Computed values

Task: estimate the AM05 result for ordered PbSn4Se0.5S0.5Te4 (Cmmm, orthorhombic) (remark: doubtful: it includes the strain energy of another functional's geometry).
Answer: ΔE_mix vs. I4/mmm PbSn4SeTe4 and I4/mmm PbSn4STe4 0.160 meV/atom